r2SCAN predicts that orthorhombic HfTi12Sn3 (Pmmm, No. 47) has a hafnium 5d occupation number per atom of 3.3, an EF-referenced center of mass of the occupied Hf 5d partial DOS of -1.20 eV, a titanium 3d occupation number per atom of 2.9, an EF-referenced center of mass of the occupied Ti 3d partial DOS of -1.20 eV, a tin 5s occupation number per atom of 1.4 and an EF-referenced center of mass of the occupied Sn 5s partial DOS of -8.28 eV.